BaCaIrGa in R3m; r2SCAN+SOC (remark: doubtful); average electron speed at the Fermi level 2.305 10⁵ m/s